First-principles data

According to binary-encounter-Bethe (BEB) theory on G0W0 levels//ωB97X-D3(BJ), gaseous Co(SiCl3)(CO)2 (name: dicarbonyl(trichlorosilyl)cobalt) (remark: not checked against measurements; a ground state's spin is unsure) has a total ionization cross section at an incident electron energy of 70 eV of 22.0 Å², a total ionization cross section at an incident electron energy of 100 eV of 22.0 Å², a total ionization cross section at an incident electron energy of 200 eV of 18.3 Å², a total ionization cross section at an incident electron energy of 500 eV of 11.2 Å² and a total ionization cross section at an incident electron energy of 1000 eV of 6.97 Å².

At the binary-encounter-Bethe (BEB) theory on G0W0 levels//ωB97X-D3(BJ) level, gaseous Ti(NH2)2(NMe2)2 (name: diamidobis(dimethylamido)titanium) (remark: not checked against measurements) shows a total ionization cross section at an incident electron energy of 70 eV of 28.2 Å², a total ionization cross section at an incident electron energy of 100 eV of 27.4 Å², a total ionization cross section at an incident electron energy of 200 eV of 21.8 Å², a total ionization cross section at an incident electron energy of 500 eV of 12.8 Å² and a total ionization cross section at an incident electron energy of 1000 eV of 7.78 Å².

According to binary-encounter-Bethe (BEB) theory on G0W0 levels//ωB97X-D3(BJ), gaseous Sb(NEtMe)2(OH) (name: bis(ethylmethylamido)(hydroxo)antimony) (remark: not checked against measurements) has a total ionization cross section at an incident electron energy of 70 eV of 29.5 Å², a total ionization cross section at an incident electron energy of 100 eV of 28.7 Å², a total ionization cross section at an incident electron energy of 200 eV of 22.6 Å², a total ionization cross section at an incident electron energy of 500 eV of 13.2 Å² and a total ionization cross section at an incident electron energy of 1000 eV of 7.98 Å².

At the binary-encounter-Bethe (BEB) theory on G0W0 levels//ωB97X-D3(BJ) level, gaseous SnH(CF3) (name: hydrido(trifluoromethyl)tin) (remark: not checked against measurements) shows a total ionization cross section at an incident electron energy of 70 eV of 9.20 Å², a total ionization cross section at an incident electron energy of 100 eV of 9.29 Å², a total ionization cross section at an incident electron energy of 200 eV of 7.88 Å², a total ionization cross section at an incident electron energy of 500 eV of 4.93 Å² and a total ionization cross section at an incident electron energy of 1000 eV of 3.07 Å².